DFT results

DFT (PBE) predicts that InN7Sc6 in Immm (-3% uniaxial strain along [010]) (remark: doubtful: the gap is so narrow that the bands may be inverted) has a mean electron effective mass of 0.27 m_e.
DFT (PBEsol) gives Rb2TaNbO6 in Pmm2 (at 20 GPa) a mean electron effective mass of 0.36 m_e.
r2SCAN meta-GGA predicts that As5Ga7P2 in R3m has a mean electron effective mass of 0.08 m_e.
GFN1-xTB (tight binding) predicts that GeN4Si2 in Imma (+1.6% biaxial strain in the (001) plane) has a mean electron effective mass of 0.36 m_e.
DFT (PBEsol) predicts that MgO6Zn5 in P3m1 has a mean electron effective mass of 0.18 m_e.
revPBE gives Al3BN6Y2 in P3m1 a mean electron effective mass of 0.35 m_e.
AM05 gives Sr2ZrSnO6 in P4/m a mean electron effective mass of 0.44 m_e.
vdW-DF2 gives SrCaTi2O6 in I-42m (+1.5% shear strain between [100] and [001]) a mean electron effective mass of 0.81 m_e.